* 53ZrO2–47HfO2 glass (mol%): r2SCAN with HSE06's shift (remark: a learned potential made the glass) calculated optical band gap (Tauc) 5.199 eV, refractive index (633 nm) 2.141
* Ge44Sb19Se37 glass: r2SCAN with HSE06's shift (remark: a learned potential made the glass; this method failed a lab check: Tauc gap, between like materials) calculated optical band gap (Tauc) 0.550 eV
* 40.5ZrO2–15.6Al2O3–24.3TiO2–19.7SiO2 glass (mol%): r2SCAN with HSE06's shift (remark: a learned potential made the glass) calculated optical band gap (Tauc) 4.509 eV, refractive index (633 nm) 1.981
* Si24S53Se13Te10 glass: r2SCAN with HSE06's shift (remark: a learned potential made the glass; this method failed a lab check: Tauc gap, between like materials) calculated optical band gap (Tauc) 1.690 eV
* 91ZrO2–9ZnO glass (mol%): r2SCAN with HSE06's shift (remark: a learned potential made the glass) calculated optical band gap (Tauc) 5.119 eV, refractive index (633 nm) 2.191
* amorphous La75Y13Al12 oxide: r2SCAN with HSE06's shift (remark: a learned potential made the glass) calculated optical band gap (Tauc) 5.053 eV, refractive index (633 nm) 2.024
* 74.9HfO2–17Al2O3–8.2ZrO2 glass (mol%): r2SCAN with HSE06's shift (remark: a learned potential made the glass) calculated optical band gap (Tauc) 5.474 eV, refractive index (633 nm) 2.018
* Si28Ge8Te64 glass: r2SCAN with HSE06's shift (remark: a learned potential made the glass; this method failed a lab check: Tauc gap, between like materials) calculated optical band gap (Tauc) 0.943 eV
* 63.3HfO2–19Lu2O3–7.6La2O3–10.1SiO2 glass (mol%): r2SCAN with HSE06's shift (remark: a learned potential made the glass) calculated optical band gap (Tauc) 5.671 eV, refractive index (633 nm) 2.003
* amorphous Ta50Ti50 oxide: r2SCAN with HSE06's shift (remark: a learned potential made the glass) calculated optical band gap (Tauc) 4.164 eV, refractive index (633 nm) 2.276
* 31.6Ta2O5–68.4TeO2 glass (mol%): r2SCAN with HSE06's shift (remark: a learned potential made the glass) calculated optical band gap (Tauc) 3.881 eV, refractive index (633 nm) 2.157
* amorphous Bi65Ta22W13 oxide: r2SCAN with HSE06's shift (remark: a learned potential made the glass) calculated optical band gap (Tauc) 3.678 eV, refractive index (633 nm) 2.341
* amorphous Ge17In11Te46Se26: r2SCAN with HSE06's shift (remark: a learned potential made the glass; this method failed a lab check: Tauc gap, between like materials) calculated optical band gap (Tauc) 0.787 eV
* 66.3HfO2–23.2BaO–10.5La2O3 glass (mol%): r2SCAN with HSE06's shift (remark: a learned potential made the glass) calculated optical band gap (Tauc) 5.409 eV, refractive index (633 nm) 1.981
* amorphous Al47B29Ti24 oxide: r2SCAN with HSE06's shift (remark: a learned potential made the glass) calculated optical band gap (Tauc) 4.271 eV, refractive index (633 nm) 1.801
* amorphous Ta55Zr31Ti14 oxide: r2SCAN with HSE06's shift (remark: a learned potential made the glass) calculated optical band gap (Tauc) 4.556 eV, refractive index (633 nm) 2.130
* Sb50As19S31 glass: r2SCAN with HSE06's shift (remark: a learned potential made the glass; this method failed a lab check: Tauc gap, between like materials) calculated optical band gap (Tauc) 0.542 eV
* As22Ge6Te72 glass: r2SCAN with HSE06's shift (remark: a learned potential made the glass; this method failed a lab check: Tauc gap, between like materials) calculated optical band gap (Tauc) 0.695 eV
* 70SnO2–16SiO2–14ZnO glass (mol%): r2SCAN with HSE06's shift (remark: a learned potential made the glass) calculated optical band gap (Tauc) 2.672 eV, refractive index (633 nm) 1.969
* 51Y2O3–40La2O3–9Nb2O5 glass (mol%): r2SCAN with HSE06's shift (remark: a learned potential made the glass) calculated optical band gap (Tauc) 4.717 eV, refractive index (633 nm) 2.055
* amorphous Si31Al29B27Zr13 oxide: r2SCAN with HSE06's shift (remark: a learned potential made the glass) calculated optical band gap (Tauc) 5.732 eV, refractive index (633 nm) 1.593
* amorphous Ge34Sb30Te36: r2SCAN with HSE06's shift (remark: a learned potential made the glass; this method failed a lab check: Tauc gap, between like materials) calculated optical band gap (Tauc) 0.242 eV
* As16Ge15Te69 glass: r2SCAN with HSE06's shift (remark: a learned potential made the glass; this method failed a lab check: Tauc gap, between like materials) calculated optical band gap (Tauc) 0.732 eV
* 80.2HfO2–19.8Sc2O3 glass (mol%): r2SCAN with HSE06's shift (remark: a learned potential made the glass) calculated optical band gap (Tauc) 5.433 eV, refractive index (633 nm) 2.095